- Si (Fd-3m), Ge on Si's site at the 90° Shockley partial, Burgers vector 1/6⟨112⟩, line along ⟨110⟩, glide plane (111), core structure: glide set, with the single-period reconstruction, one defect per 15.4 Å of line: HSE06 on r2SCAN geometries (remark: not checked against measurements) most stable charge state at the dislocation core with the Fermi level at mid-gap 0.00 e, equilibrium charge state q in the bulk for EF = E_VBM + Eg/2 0.00 e